According to DFT (PBE), CsMoFeP$_{2}$(100) surface (#119) (slab thickness = 7.9 Å) has an electronic DOS in a window of about ±0.2 eV centered on the Fermi energy of 0.602 states/eV per atom, a spin polarization near the Fermi level of -25.14 % and a highest spin magnetic moment among all atomic sites of 2.140 μB.
According to PET-MAD-S 1.6 (machine-learned potential), CuAu$_{2}$ (#15) has a formation energy from the elements of 0.00 eV per atom.